wurtzite GaN with Mg on 18.8% of the cation sites and compensating vacancies on 6.25% of the N sites, stress-free, one quasi-random Ga39Mg9N45 cell, single domain by r2SCAN+rVV10 → clamped-ion piezoelectric coefficient e33 -0.61 C m⁻², piezoelectric tensor component e33, internal-displacement contribution 1.55 C m⁻², frozen-ion elastic constant C33 385 GPa
SiHFClBr⁻(g) → SiHFCl⁻(g) + Br(g) by ωB97M-V//ωB97X-D3(BJ) (remark: not checked against measurements) → reaction energy for dissociation at 0 K 2.40 eV